First-principles data

TASK on r2SCAN geometries predicts that InP (space group F-43m) doped with 6.1×10²⁰ cm⁻³ Al occupying 3.12% of the In sublattice (periodic impurity array (q = 0), undoped r2SCAN+rVV10 latt. params., w/o SOC) (remark: not checked against measurements) has an impurity scattering potential for electrons (rms matrix element times cell volume) at q = 0.93 Å⁻¹ and 0.90 eV from the conduction band edge of 31 eV Å³. r2SCAN gives MgZnO₂ (Pmc2₁) containing 6.6×10²⁰ cm⁻³ Al dopants on Zn sites (Al occupancy of 3.12% of the Zn sites) (ordered alloy supercell, periodic charge-neutral doping, pristine r2SCAN lattice constants, SOC not included) (remark: not checked against measurements) an impurity scattering potential for electrons (rms matrix element times cell volume) at q = 0.56 Å⁻¹ and 0.78 eV from the conduction band edge of 39 eV Å³. r2SCAN predicts that P6_3mc ZnO with a substitutional Sr_Zn concentration of 5.9×10²⁰ cm⁻³ (1.39% of Zn sites) (periodic charge-neutral doping, pristine r2SCAN lattice constants, SOC not included) (remark: not checked against measurements) has an impurity scattering potential for electrons (rms matrix element times cell volume) at q = 0.40 Å⁻¹ and 0.54 eV from the conduction band edge of 56 eV Å³. LAK on r2SCAN geometries predicts that rutile GeO2 (P42/mnm) with Hf on 4.17% of the Ge sites (1.5×10²¹ cm⁻³) (periodic array of neutral dopants, at the undoped r2SCAN lattice, no spin-orbit coupling) (remark: not checked against measurements) has an impurity scattering potential for electrons (rms matrix element times cell volume) at q = 0.73 Å⁻¹ and 1.54 eV from the conduction band edge of 30 eV Å³. TASK on r2SCAN geometries predicts that crystalline BAs (F-43m) containing 3.12 Ge_B impurities per hundred B sites (1.1×10²¹ cm⁻³) (periodic charge-neutral doping, pristine r2SCAN lattice constants, SOC not included) (remark: not checked against measurements) has an impurity scattering potential for electrons (rms matrix element times cell volume) at q = 0.66 Å⁻¹ and 0.01 eV from the conduction band edge of 13 eV Å³. LAK on r2SCAN geometries gives InGaZnO4 (R3m) with Mn on 11.1% of the Zn sites (1.4×10²¹ cm⁻³) (crystal with Ga and Zn in separate layers, periodic array of neutral dopants, at the undoped r2SCAN lattice, no spin-orbit coupling) (remark: not checked against measurements) an impurity scattering potential for electrons (rms matrix element times cell volume) at q = 0.73 Å⁻¹ and 1.51 eV from the conduction band edge of 15 eV Å³. r2SCAN on r2SCAN+rVV10 geometries gives hexagonal 2H-MoTe₂ (P63/mmc) with Te sites 1% occupied by S (2.6×10²⁰ dopants/cm³) (layered bulk, neutral dopants in a periodic supercell, undoped r2SCAN+rVV10 lattice parameters, without SOC) (remark: not checked against measurements) an impurity scattering potential for electrons (rms matrix element times cell volume) at q = 0.71 Å⁻¹ and 0.00 eV from the conduction band edge of 18 eV Å³. TASK on r2SCAN geometries predicts that P6_3mc GaN with a substitutional F_N concentration of 6.1×10²⁰ cm⁻³ (1.39% of N sites) (neutral dopants in periodic images, cell of undoped host at r2SCAN, Cs, no SOC) (remark: not checked against measurements; another form is close in energy, and other methods may prefer it) has an impurity scattering potential for electrons (rms matrix element times cell volume) at q = 0.40 Å⁻¹ and 0.65 eV from the conduction band edge of 180 eV Å³. LAK on r2SCAN geometries predicts that InSb (space group F-43m) doped with 2.3×10²⁰ cm⁻³ Te occupying 1.56% of the Sb sublattice (periodic impurity array (q = 0), undoped r2SCAN+rVV10 latt. params., w/o SOC) (remark: not checked against measurements) has an impurity scattering potential for electrons (rms matrix element times cell volume) at q = 0.83 Å⁻¹ and 0.75 eV from the conduction band edge of 110 eV Å³. TASK on r2SCAN geometries gives Zn₂SnO₄ (P₄₁₂₂) with substitutional Ge_Sn on 6.25% of Sn sites, 7.7×10²⁰ /cm³ (periodic charge-neutral doping, pristine r2SCAN lattice constants, SOC not included) (remark: not checked against measurements) an impurity scattering potential for electrons (rms matrix element times cell volume) at q = 0.63 Å⁻¹ and 1.11 eV from the conduction band edge of 18 eV Å³. LAK on r2SCAN geometries predicts that β-Ga₂O₃ (C2/m) containing P_Ga defects at 6.3×10²⁰ cm⁻³ (1.67% of all Ga sites) (periodically repeated neutral dopants, site with 4 O neighbors and point symmetry m, r2SCAN lattice constants of the pristine host, no SOC) (remark: not checked against measurements) has an impurity scattering potential for electrons (rms matrix element times cell volume) at q = 0.56 Å⁻¹ and 0.92 eV from the conduction band edge of 9 eV Å³. HSE06 on r2SCAN geometries predicts that crystalline InGaZnO₄ (R3m) at a substitutional P doping level of 1.4×10²¹/cm³ (Ga-site fraction 11.1%) (layered Ga/Zn ordering, periodically repeated neutral impurities of Cs symmetry, r2SCAN lattice of the pure host crystal, spin-orbit coupling not included) (remark: not checked against measurements; another form is close in energy, and other methods may prefer it) has an impurity scattering potential for electrons (rms matrix element times cell volume) at q = 0.73 Å⁻¹ and 1.51 eV from the conduction band edge of 12 eV Å³. TASK on r2SCAN geometries gives diamond (Fd-3m) with 1.56% of the C atoms replaced by Ge (2.8×10²¹ cm⁻³) (periodic charge-neutral doping, pristine r2SCAN lattice constants, SOC not included) (remark: not checked against measurements) an impurity scattering potential for electrons (rms matrix element times cell volume) at q = 0.88 Å⁻¹ and 0.00 eV from the conduction band edge of 17 eV Å³. TASK on r2SCAN geometries gives SrTiO₃ in the cubic Pm-3m structure with 12.5% of the Ti atoms replaced by Sn (2.1×10²¹ cm⁻³) (periodic charge-neutral doping, pristine r2SCAN lattice constants, SOC not included) (remark: not checked against measurements; forms that distort the whole host were lower) an impurity scattering potential for electrons (rms matrix element times cell volume) at q = 0.80 Å⁻¹ and 0.09 eV from the conduction band edge of 140 eV Å³. TASK on r2SCAN geometries predicts that In2O3 (Ia-3) with I on 2.08% of the O sites (9.5×10²⁰ cm⁻³) (periodic array of neutral dopants, at the undoped r2SCAN lattice, no spin-orbit coupling) (remark: not checked against measurements) has an impurity scattering potential for electrons (rms matrix element times cell volume) at q = 0.62 Å⁻¹ and 1.21 eV from the conduction band edge of 39 eV Å³. TASK on r2SCAN geometries gives InP (space group F-43m) doped with 6.1×10²⁰ cm⁻³ Ga occupying 3.12% of the In sublattice (periodic impurity array (q = 0), undoped r2SCAN+rVV10 latt. params., w/o SOC) (remark: not checked against measurements) an impurity scattering potential for electrons (rms matrix element times cell volume) at q = 0.93 Å⁻¹ and 0.90 eV from the conduction band edge of 71 eV Å³. TASK on r2SCAN geometries predicts that In2O3 (Ia-3) with F on 1.04% of the O sites (4.8×10²⁰ cm⁻³) (periodic array of neutral dopants, at the undoped r2SCAN lattice, no spin-orbit coupling) (remark: not checked against measurements) has an impurity scattering potential for electrons (rms matrix element times cell volume) at q = 0.54 Å⁻¹ and 0.99 eV from the conduction band edge of 49 eV Å³. r2SCAN predicts that InSb (space group F-43m) doped with 4.5×10²⁰ cm⁻³ Y occupying 3.12% of the In sublattice (periodic impurity array (q = 0), undoped r2SCAN+rVV10 latt. params., w/o SOC) (remark: not checked against measurements) has an impurity scattering potential for electrons (rms matrix element times cell volume) at q = 0.83 Å⁻¹ and 0.74 eV from the conduction band edge of 120 eV Å³. r2SCAN predicts that Zn2SnO4 (P4122) with F on 1.56% of the O sites (7.7×10²⁰ cm⁻³) (periodic array of neutral dopants, site beside 3 Zn and 1 Sn, at the undoped r2SCAN lattice, site symmetry 1, no spin-orbit coupling) (remark: not checked against measurements; another form is close in energy, and other methods may prefer it) has an impurity scattering potential for electrons (rms matrix element times cell volume) at q = 0.63 Å⁻¹ and 1.11 eV from the conduction band edge of 52 eV Å³. TASK on r2SCAN geometries gives cubic In₂O₃ (space group Ia-3) in which Se replaces 1.04% of the O atoms (4.8×10²⁰ cm⁻³) (periodic charge-neutral doping, pristine r2SCAN lattice constants, SOC not included) (remark: not checked against measurements) an impurity scattering potential for electrons (rms matrix element times cell volume) at q = 0.54 Å⁻¹ and 0.99 eV from the conduction band edge of 10 eV Å³. LAK on r2SCAN geometries predicts that ZnSe (F-43m) with Br on 1.56% of the Se sites (3.4×10²⁰ cm⁻³) (periodic array of neutral dopants, at the undoped r2SCAN lattice, no spin-orbit coupling) (remark: not checked against measurements) has an impurity scattering potential for electrons (rms matrix element times cell volume) at q = 0.48 Å⁻¹ and 0.94 eV from the conduction band edge of 85 eV Å³. LAK on r2SCAN geometries predicts that P6_3mc InN with a substitutional Si_In concentration of 8.9×10²⁰ cm⁻³ (2.78% of In sites) (periodic charge-neutral doping, pristine r2SCAN lattice constants, SOC not included) (remark: not checked against measurements) has an impurity scattering potential for electrons (rms matrix element times cell volume) at q = 0.55 Å⁻¹ and 1.44 eV from the conduction band edge of 24 eV Å³. r2SCAN gives cubic SrTiO3 (Pm-3m) with Si on 6.25% of the Ti sites (1.0×10²¹ cm⁻³) (periodic array of neutral dopants, at the undoped r2SCAN lattice, no spin-orbit coupling) (remark: not checked against measurements) an impurity scattering potential for electrons (rms matrix element times cell volume) at q = 0.80 Å⁻¹ and 0.09 eV from the conduction band edge of 51 eV Å³. r2SCAN gives MgZnO₂(Pmc21):Ga_Zn 6.25%, 1.3×10²¹ cm⁻³ (ordered alloy supercell, periodic charge-neutral doping, pristine r2SCAN lattice constants, SOC not included) (remark: not checked against measurements) an impurity scattering potential for electrons (rms matrix element times cell volume) at q = 0.74 Å⁻¹ and 1.26 eV from the conduction band edge of 48 eV Å³. TASK on r2SCAN geometries predicts that Hf-doped GaN (P63mc, 2.78% of Ga sites substituted, 1.2×10²¹ cm⁻³) (periodic charge-neutral doping, pristine r2SCAN lattice constants, SOC not included) (remark: not checked against measurements) has an impurity scattering potential for electrons (rms matrix element times cell volume) at q = 0.61 Å⁻¹ and 1.21 eV from the conduction band edge of 17 eV Å³. LAK on r2SCAN geometries gives AlAs (space group F-43m) doped with 3.4×10²⁰ cm⁻³ Se occupying 1.56% of the As sublattice (periodic charge-neutral doping, pristine r2SCAN lattice constants, SOC not included) (remark: not checked against measurements) an impurity scattering potential for electrons (rms matrix element times cell volume) at q = 1.11 Å⁻¹ and 0.00 eV from the conduction band edge of 77 eV Å³.